{"compound": "Cs2NaFeF6", "space_group": "Fm-3m", "system": "-4.5% biaxial strain parallel to (001), zero out-of-plane strain", "method": "DFT (PBEsol)", "mean distance to the nearest neighbour [Å]": 2.174, "shortest distance from F to its first shell of neighbours [Å]": 1.940, "longest distance from F to its first shell of neighbours [Å]": 1.968}
{"compound": "Co2ZrSnH6", "space_group": "Amm2", "system": "+1.6% biaxial strain parallel to (001), zero out-of-plane strain", "method": "DFT (PBEsol)", "mean distance to the nearest neighbour [Å]": 1.730, "shortest distance from H to its first shell of neighbours [Å]": 1.547, "longest distance from H to its first shell of neighbours [Å]": 1.753}
{"compound": "Sc4S3Se3", "system": "sheet", "method": "DFT (PBE)", "mean distance to the nearest neighbour [Å]": 2.574, "height between the outermost atoms [Å]": 6.325, "lattice constant a [Å]": 3.807, "lattice constant b [Å]": 6.592, "mean distance from the Sc site to its 6 nearest neighbours [Å]": 2.679}
{"compound": "InAl2P2As", "space_group": "P3m1", "system": "+1.12% shear, axes [1-100] and [11-20]", "method": "DFT (PBE)", "mean distance to the nearest neighbour [Å]": 2.448, "shortest distance from In to its first shell of neighbours [Å]": 2.574, "longest distance from In to its first shell of neighbours [Å]": 2.577}
{"compound": "GeSi4C5", "space_group": "P3m1", "system": "on the lattice of SnSi4C5", "method": "DFT (PBEsol)", "mean distance to the nearest neighbour [Å]": 1.939, "mean distance from the Ge site to its 4 nearest neighbours [Å]": 1.988}
{"compound": "Sn4S7Se", "space_group": "P3m1", "system": "uniaxial [0001] strain of +4.5%, laterally clamped", "method": "PBE+D3(BJ)", "mean distance to the nearest neighbour [Å]": 2.600, "shortest distance from Se to its first shell of neighbours [Å]": 2.689, "longest distance from Se to its first shell of neighbours [Å]": 2.689}
{"compound": "GaAlO3", "space_group": "Cm", "system": "+1.2% shear, axes [001] and [010]", "method": "DFT (PBE)", "mean distance to the nearest neighbour [Å]": 1.842, "shortest distance from Al to its first shell of neighbours [Å]": 1.790, "longest distance from Al to its first shell of neighbours [Å]": 2.080}
{"compound": "Mn3AgZn4", "space_group": "Cmmm", "system": "using the Mn3CuZn4 cell parameters", "method": "DFT (PBEsol)", "mean distance to the nearest neighbour [Å]": 2.543, "mean distance from the Ag site to its 12 nearest neighbours [Å]": 2.642}